Computed values

Task: estimate the rev-vdW-DF2 result for the band of the bend of CH bonded to two C and Ru (the 5th highest in wavenumber of 6 such; 2 modes per cell) at the reacting site before the step O-Ru(C5H5)(CO)2* + H2O → O-Ru(OH)(CO)2* + CpH (earlier: RuCpEt(CO)2 binds at O-H and loses Et as C2H6) on OH-terminated α-cristobalite SiO2(101) with 4.9 single Si-OH groups per nm² (cell covering 1.6 square nanometres) (remark: such values missed their lab check in r2SCAN+rVV10).
Answer: intensity-weighted band center in the harmonic approximation 920 1/cm